Simulation summary

- Sr2AgMg in P21/m: vdW-DF-cx atomic volume 33.6 A^3/atom
- AlCoFeMnSc2 in No. 11, 1 + 1 superlattice: PET-OMat-S (machine-learned potential) formation enthalpy -0.33 eV per atom
- Cd2Ag2ScLaP4 in No. 156, 2 + 2 superlattice: r2SCAN meta-GGA electron effective mass m* 0.53 mₑ
- PdTeSe in No. 164, 2 + 2 superlattice: rVV10 DOS within ~0.4 eV of E_F 0.487 states/eV per atom, polycrystalline shear modulus in the Voigt-Reuss-Hill approximation 18.74 GPa, modulus of elasticity (Hill average) 50.71 GPa, single-crystal elastic constant C11 108.6 GPa, single-crystal elastic constant C12 49.76 GPa, single-crystal elastic constant C13 40.94 GPa
- Na2K2PoTe in No. 129, 2 + 2 superlattice: r2SCAN meta-GGA atomic volume 36.1 A^3/atom
- ScAgS2 in No. 122: r2SCAN meta-GGA electron effective mass m* 0.92 mₑ
- ordered Sr0.5Ca0.5GeO3 in No. 51, 2 + 2 superlattice: HSE06 hybrid DFT mass density 5.746 g/cm^3, average nearest-neighbor distance 2.029 Å, a-axis length 5.326 Å, cell parameter along the b axis 3.764 Å, c-axis length 10.64 Å, mean separation ⟨d⟩ between calcium and its 12 closest neighbors 2.645 Å
- BiSr4SbBr2 in No. 10, 1 + 1 superlattice: HSE06 hybrid DFT formation enthalpy -1.58 eV per atom
- RhSbS in P213: r2SCAN meta-GGA atomic volume 18.6 A^3/atom
- ordered Nb3Te0.5S0.5 in No. 210, 2 + 2 superlattice: HSE06 hybrid DFT formation enthalpy -0.26 eV per atom
- Pb2Sr in No. 164: HSE06 hybrid DFT computed energy gap 0.00 eV
- Ti4SnSb in P-3m1, 2 + 2 superlattice: SevenNet-0 (machine-learned potential) atomic volume 18.5 A^3/atom
- PNBrCl in Cm, 2 + 2 superlattice: rev-vdW-DF2 formation enthalpy -0.57 eV per atom
- La2NiPtCu4 in Pc, 2 + 2 superlattice: PET-OMat-S (machine-learned potential) formation enthalpy -0.36 eV per atom
- Sc3SiS2 in No. 71: SevenNet-0 (machine-learned potential) K_0 83 GPa
- Cs6TeSe5 in P31m: DFT (PBEsol) orientationally averaged effective hole mass (harmonic average) 1.243 mₑ, maximum zone-centre phonon frequency ω_max of the modelled cell 252.6 cm⁻¹, median energy of optical transitions 5.311 eV